Li9In2N5 (P-1) / r2SCANh / V/N 10.1 Å³/atom